With r2SCAN, we obtain for NaAcSbH in P-6m2 (+2% uniaxial strain along [0001]) a lowest q = 0 optical phonon frequency ν_opt (minus sign if imaginary) of 60.26 cm^-1.